trigonal HfSn3S7Se (P3m1), at 6 GPa by PBE+D3(BJ) -> volume change -11.38 %
trigonal Au9Ag2CuIn3 (P3m1), at 2 GPa by DFT (PBE) -> volume change -2.077 %
rutile VO2, at 2.5 GPa by DFT (r2SCAN) -> volume change -0.934 %
tetragonal Ge3SnS2Te2 (P4/mmm), at 2 GPa by DFT (r2SCAN) -> volume change -3.179 %
scheelite LaNbO4, at 9 GPa by DFT (PBE) -> volume change -7.073 %
ScNbO4 (P-4m2), at 9 GPa by DFT (PBEsol) -> volume change -4.300 %
tetragonal TlGaSeTe (P4mm), at 6 GPa by DFT (PBEsol) -> volume change -12.78 %
trigonal LaYO3 (P3m1), at 2.5 GPa by DFT (PBEsol) -> volume change -1.857 %
theta-Al2Cu, at 6 GPa by DFT (PBEsol) -> volume change -4.845 %
Y3Si6N11 (P4bm), at 12 GPa by DFT (r2SCAN) -> volume change -7.100 %
hexagonal Cu3PAs (P-6m2), at 4 GPa by DFT (PBEsol) -> volume change -3.656 %
rhombohedral PbMg3S4 (R3m), at 1.5 GPa by DFT (PBEsol) -> volume change -2.787 %
trigonal Mg3SSeTe (P3m1), at 2 GPa by DFT (PBE) -> volume change -4.183 %
InAlN2 (P3m1), at 5 GPa by DFT (PBEsol) -> volume change -2.874 %
tetragonal BiSbO4 (P-4m2), at 5 GPa by DFT (PBEsol) -> volume change -3.338 %
rhombohedral Li5NCl2 (R-3m), at 3 GPa by DFT (PBEsol) -> volume change -6.347 %
hexagonal MoReS4 (P-6m2), at 1 GPa by rev-vdW-DF2 -> volume change -2.338 %
NaLiNbO2 (P3m1), at 10 GPa by DFT (PBE) -> volume change -12.04 %
tetragonal GeSb2Te4 (I-4m2), at 2 GPa by DFT (PBEsol) -> volume change -3.820 %
PbSiPAs (R3m), at 4 GPa by rev-vdW-DF2 -> volume change -6.194 %
tetragonal SnZnO2 (P4mm), at 1 GPa by PBE+D3(BJ) -> volume change -4.102 %
rhombohedral Zn3InGaO6 (R3m), at 10 GPa by DFT (PBE) -> volume change -5.856 %
PbSn3S4 (R-3m), at 6 GPa by DFT (PBE) -> volume change -8.838 %
rhombohedral Sb2B3N5 (R3m), at 5 GPa by DFT (PBEsol) -> volume change -2.634 %
trigonal Ga2TeSe (P3m1), at 4 GPa by r²SCAN+D3(BJ) -> volume change -9.706 %
rhombohedral Ga2AlB3N6 (R3), at 3 GPa by rev-vdW-DF2 -> volume change -7.564 %
rhombohedral GeSi3 (R3m), at 2 GPa by DFT (PBEsol) -> volume change -2.144 %
trigonal HfSSe (P3m1), at 2 GPa by PBE+D3(BJ) -> volume change -4.755 %
hexagonal Rb2Te (P6_3/mmc), at 1.5 GPa by DFT-LDA -> volume change -6.921 %
trigonal HfW2Mo3N6 (P-3m1), at 6 GPa by DFT (PBEsol) -> volume change -1.585 %
tetragonal CdHgSe2 (P-4m2), at 2 GPa by DFT-LDA -> volume change -3.144 %
rhombohedral Ta2NbW2C5 (R-3m), at 5 GPa by DFT (PBEsol) -> volume change -1.352 %